Computed values

## m-Hf0.5Zr0.5O2 (space group P21/c) with substitutional Gd at 6.25% and Si at 3.12% of cation sites plus charge-compensating vacancies at 1.56% of O sites, stress-free, Zr15Hf14Gd2SiO63 SQS supercell, one configuration
DFT-PBEsol results
remark: not checked against measurements
ΔE vs. Pca2_1: -42.0 meV per formula unit